Computed values

LAK predicts that RuCo2PtSi8 (R3m) has a density of states within about 0.4 eV of the Fermi energy of 0.318 states/eV per atom.
DFT (LDA) gives TaSi5C6 (P3m1) a density of states within about 0.4 eV of the Fermi energy of 0.158 states/eV per atom.
revPBE gives Ta5MoC3N3 (P3m1) (-2% uniaxial strain along [11-20]) a density of states within about 0.4 eV of the Fermi energy of 0.337 states/eV per atom.
DFT-PBEsol gives ordered Zr0.25Ti0.75Si2 (C222) (-2% uniaxial strain along [100]) a density of states within about 0.4 eV of the Fermi energy of 0.341 states/eV per atom, a ΔE vs. the undeformed cell of 6.557 meV/atom and a σ_uniaxial (tensile > 0) of -7.027 GPa.
optB88-vdW predicts that TaVN2 (P-6) (+1.8% shear strain between [1-100] and [11-20]) has a density of states within about 0.4 eV of the Fermi energy of 0.229 states/eV per atom.
DFT-PBE predicts that HfZr3Nb2N6 (P3m1) has a density of states within about 0.4 eV of the Fermi energy of 0.368 states/eV per atom.
DFT-PBEsol predicts that orthorhombic W2C has a density of states within about 0.4 eV of the Fermi energy of 0.475 states/eV per atom.
vdW-DF gives WFeCo2P2 (Pmc21) (-4.5% biaxial strain in the (001) plane) a density of states within about 0.4 eV of the Fermi energy of 0.683 states/eV per atom, a degree of spin polarisation around E_F of -10.53 % and a largest local spin magnetic moment μ_spin of 1.992 Bohr magnetons.
DFT-PBE predicts that MgAl3B8 (Pmmm) (+3.6% biaxial strain in the (001) plane, other dimensions held) has a density of states within about 0.4 eV of the Fermi energy of 0.126 states/eV per atom, a ΔE vs. the undeformed cell of 30.27 meV/atom and an average in-plane stress (tensile positive) of 14.24 GPa.
DFT-PBE gives Sn3Sb2Te6 (C2/m) (+1.5% biaxial strain in the (010) plane, other dimensions held) a density of states within about 0.4 eV of the Fermi energy of 0.351 states/eV per atom.
PW91 predicts that Li5Ta4O8 (F-43m) (remark: doubtful: the cells may differ in a second way, such as a distortion that only some of them made, so their differences needn't come from the stated change) has a density of states within about 0.4 eV of the Fermi energy of 0.382 states/eV per atom.
PBE+D3(BJ) gives VMo3S8 (Imm2) (remark: doubtful) a density of states within about 0.4 eV of the Fermi energy of 0.244 states/eV per atom.
DFT-PBE gives ordered PdTe0.5Se1.5 (P21) (+0.5% uniaxial strain along [001]) a density of states within about 0.4 eV of the Fermi energy of 0.564 states/eV per atom.
DFT-PBEsol predicts that Cu6InAuS4 (R-3) (-0.5% biaxial strain in the (10-10) plane) (remark: doubtful) has a density of states within about 0.4 eV of the Fermi energy of 0.224 states/eV per atom.
DFT-PBEsol predicts that Nb3AsP2 (Cm) (+2% biaxial strain in the (010) plane, other dimensions held) (remark: doubtful: the average over energy may be far from the value at the Fermi level itself, and can even change the other way) has a density of states within about 0.4 eV of the Fermi energy of 0.308 states/eV per atom.
DFT-PBE predicts that Ti3Ta3Al2C4 (P-3m1) has a density of states within about 0.4 eV of the Fermi energy of 0.312 states/eV per atom.
DFT-r2SCAN gives PbGe5C2 (P3m1) a density of states within about 0.4 eV of the Fermi energy of 0.169 states/eV per atom.
DFT-PBEsol gives HfZr2TaO8 (P-4m2) (-2% biaxial strain in the (100) plane) (remark: doubtful) a density of states within about 0.4 eV of the Fermi energy of 0.297 states/eV per atom.
WC predicts that Co2Ni3Si10 (I4/mmm) (-4.5% biaxial strain in the (001) plane) has a density of states within about 0.4 eV of the Fermi energy of 0.216 states/eV per atom.
DFT-PBEsol predicts that ZrMoO4 (P21) has a density of states within about 0.4 eV of the Fermi energy of 0.405 states/eV per atom.
DFT-PBEsol predicts that PdCu7In4 (P-3m1) (-1% uniaxial strain along [11-20]) has a density of states within about 0.4 eV of the Fermi energy of 0.233 states/eV per atom, a ΔE vs. the undeformed cell of 0.024 meV/atom and a σ_uniaxial (tensile > 0) of -0.152 GPa.
optB88-vdW predicts that HfTaN (Pm) (Pm order with 50% unlike pairs) has a density of states within about 0.4 eV of the Fermi energy of 0.369 states/eV per atom.
DFT (LDA) predicts that Cu (Fm-3m) has a density of states within about 0.4 eV of the Fermi energy of 0.292 states/eV per atom, a G_H of 61.84 GPa, a Hill-averaged Young's modulus of 168.1 GPa, a highest zone-center phonon frequency of the computed cell of 294.6 cm^-1, a Poisson's ratio (Voigt–Reuss–Hill average) of 0.359 and a longitudinal sound velocity v_l (polycrystalline) of 5.365 km s⁻¹. Experimentally, it has a shear modulus of 47 GPa (298 K), a Young's modulus of 125 GPa (fcc, 298 K), a Poisson's ratio of 0.35 (fcc) and a longitudinal speed of sound of 4760 m/s, or 4.76 km/s (298 K, annealed).
DFT-r2SCAN gives TiPtSe2Te2 (P3m1) (remark: doubtful: the average over energy may be far from the value at the Fermi level itself, and can even change the other way) a density of states within about 0.4 eV of the Fermi energy of 0.345 states/eV per atom.
DFT (LDA) predicts that VCo2NiSi2 (P21/m) has a density of states within about 0.4 eV of the Fermi energy of 0.877 states/eV per atom.
DFT-PBEsol predicts that monoclinic Ag2Te (+0.8% biaxial strain in the (010) plane) (remark: doubtful) has a density of states within about 0.4 eV of the Fermi energy of 0.092 states/eV per atom.
revPBE+D3(BJ) predicts that ordered Sn1.5Ge0.5C (P3m1) (-3.6% biaxial strain in the (0001) plane, other dimensions held) has a density of states within about 0.4 eV of the Fermi energy of 0.203 states/eV per atom and an average in-plane stress (tensile positive) of -7.762 GPa.
DFT (LDA) predicts that HfTa2C3 (Cmmm) has a density of states within about 0.4 eV of the Fermi energy of 0.282 states/eV per atom.
DFT-r2SCAN predicts that TiTa7Al2C6 (P3m1) (-1% biaxial strain in the (0001) plane) has a density of states within about 0.4 eV of the Fermi energy of 0.243 states/eV per atom, a ΔE vs. the undeformed cell of 4.204 meV/atom and an average in-plane stress (tensile positive) of -5.264 GPa.
DFT-PBEsol predicts that AlW3 (R-3m) has a density of states within about 0.4 eV of the Fermi energy of 0.551 states/eV per atom.
DFT-r2SCAN predicts that bilayer iridate Sr3Ir2O7 (Ccce) (+2% uniaxial strain along [100], other dimensions held) (remark: doubtful) has a density of states within about 0.4 eV of the Fermi energy of 0.520 states/eV per atom and a ΔE vs. the undeformed cell of 3.169 meV/atom.
r2SCAN+D3(BJ) gives pyrite-type IrO2 a density of states within about 0.4 eV of the Fermi energy of 0.612 states/eV per atom and a ΔE relative to the rutile structure of 75.51 meV/atom.